Calculated properties

r2SCAN predicts that monoclinic NaBeBO3 (Cc) has an ion-clamped dielectric constant of 2.22.
r2SCAN gives tetragonal LaB2C2 (P4/mbm) an E_form of -0.5 eV/atom.